Computed values

[HSEsol] MgFeF4 [Cmmm]: magnetization M = 0.67 Bohr magnetons per atom